DFT results

| crystal | symmetry | functional | volume [Å³ per atom] |
|---|---|---|---|
| Mg2HgSSe2 | Cmc2_1 | DFT (r2SCAN) | 26.0 |